DFT results

According to HSE06 (partly with r2SCAN force constants) + T-matrix and Boltzmann transport, Mg_Hf in monoclinic hafnium oxide (P21/c) (charge +1, 1 unpaired electron, no free-carrier scattering, 1e20 defects/cm³, averaged over directions) (remark: the same calculation in r2SCAN missed its lab check on dopants that give free carriers; the defect's scattering is probably a little low; leaves out scattering by the defect's spin or reorientation; the host's anharmonic force constants fit less well than usual) has a κ_ph at 300 K for a 20 nm phonon-boundary scattering length of 4.27 W/mK, a κ_ph at 300 K for a 100 nm phonon-boundary scattering length of 6.00 W/mK and a κ_ph at 300 K for a 1000 nm phonon-boundary scattering length of 8.07 W/mK.
According to r2SCAN + T-matrix and Boltzmann transport, Cd_Si in β-silicon nitride (charge -2, no free-carrier scattering, 1e20 defects/cm³) (remark: this method missed its lab check on dopants that give free carriers; the defect's scattering is probably a little low; this method makes the pure crystal's conductivity far too high) has a lattice thermal conductivity perpendicular to the c axis at 300 K of 42.3 W/mK and a κ_ph(300 K) along c of 76.1 W/mK.
At the PBEsol (partly with r2SCAN force constants) + T-matrix and Boltzmann transport level, La_In in zinc-blende indium arsenide (F-43m) (neutral, 1e20 defects/cm³) (remark: the same calculation in r2SCAN missed its lab check; from a small supercell, whose images affect the defect strongly; the host's gap nearly or wholly closes in this functional) shows a LTC at 300 K with the defect modelled solely by its mass difference ΔM of 20.0 W/mK and a lattice thermal conductivity at 300 K with defect scattering from force-constant changes only of 8.63 W/mK.
At the HSE06 (partly with r2SCAN force constants) + T-matrix and Boltzmann transport level, P_i in bixbyite indium oxide (Ia-3) (charge +5, no free-carrier scattering, 1e20 defects/cm³) (remark: the same calculation in r2SCAN missed its lab check on dopants that give free carriers; the defect's scattering is probably a little low; rough, as an atom is too loosely held to be harmonic) shows a κ_ph at 300 K for a 20 nm phonon-boundary scattering length of 2.54 W/mK, a κ_ph at 300 K for a 100 nm phonon-boundary scattering length of 3.12 W/mK and a κ_ph at 300 K for a 1000 nm phonon-boundary scattering length of 4.01 W/mK.